Computed values

N-terminated diamond(111)–NiAl interface | r2SCAN with HSE06 band edges (remark: this method failed its lab check) | Schottky barrier height for electrons 0.91 eV | Schottky barrier height for holes 4.39 eV
amorphous Be₀.₉Hf₀.₁O₁.₁/GaN interface | r2SCAN with hybrid band edges (remark: a learned potential made the glass; this method failed a lab check: barrier for electrons) | ΔE_c (Be₀.₉Hf₀.₁O₁.₁ relative to GaN) 2.657 eV